First-principles data

Q: What does HSE06@PBE give for GeSi5N8 [Pm, monoclinic] (ε_[100] = -1%, uniaxial)?
A: The calculated VBM–CBM gap is 5.4 eV.

Q: What does DFT-PBE give for ZrWP2O2 [Cm]?
A: The calculated VBM–CBM gap is 0.0 eV.

Q: What does HSE06@PBE give for orthorhombic SiS2 [Ibam]?
A: The calculated VBM–CBM gap is 3.7 eV.

Task: estimate the PBE0@PBE result for W4Se7Te [P3m1, trigonal] (biaxially strained by +2% in the (0001) plane).
Answer: calculated Eg^dir 2.161 eV

Q: What does PBE+D3(BJ) give for Bi3SbSe6 [R-3m, rhombohedral]?
A: The elastic modulus C44 is 28.70 GPa.

Q: What does DFT-PBEsol give for Pt2Pd2GeSi [Cm]?
A: The average volume per atom is 16 A^3/atom.

Q: What does MS2 give for AgCo2Ir [P4/mmm, tetragonal]?
A: The density of electronic states g(E) within roughly 0.2 eV on either side of the Fermi level is 0.715 states/eV per atom, the mean carrier speed at the Fermi energy is 4.148 10⁵ m/s, the spin polarization near the Fermi level is -45.56 % and the highest spin moment of any atom is 2.088 μ_B.

Task: estimate the HSE06@PBE result for SnSiO4 [Pnc2, orthorhombic].
Answer: calculated Eg^dir 4.351 eV

Q: What does DFT (LDA) give for Ruddlesden–Popper V3Sr4O10?
A: The density of electronic states g(E) within roughly 0.4 eV on either side of the Fermi level is 0.333 states/eV per atom, the spin polarization near the Fermi level is 15.53 % and the highest spin moment of any atom is 0.271 μ_B.

Task: estimate the DFT-PBEsol result for SnZnMgO4 [Imma, orthorhombic] (biaxially strained by +0.8% in the (001) plane).
Answer: average volume per atom 11 A^3/atom

Task: estimate the PET-OMAD-S+D3(BJ) (machine-learned potential) result for In2AsSb [P-4m2, tetragonal].
Answer: GH 22.38 GPa, VRH-averaged elastic modulus E 58.79 GPa, elastic modulus C11 89.06 GPa, elastic modulus C12 26.83 GPa, elastic modulus C13 42.63 GPa and elastic modulus C33 70.55 GPa

Q: What does WC give for AgAl3 [C2/m] (started as C2/m)?
A: The average volume per atom is 16 A^3/atom.